Simulation summary

## c-Zr3N4 (space group I-43d)
r2SCAN results
min. optical phonon freq. at Γ (imag. as negative): 126.6 cm-1
lattice thermal conductivity at room temperature, averaged over x, y and z: 7.820 W/(m K)
direction-averaged lattice contribution to the thermal conductivity at room temperature with every element isotopically pure: 7.944 W/(m K)

## Rh5 Ti1 (space group Cmmm), -2% uniaxial strain along [001]
PET-MAD-S 1.6 (machine-learned potential) results
min. optical phonon freq. at Γ (imag. as negative): 121.5 cm-1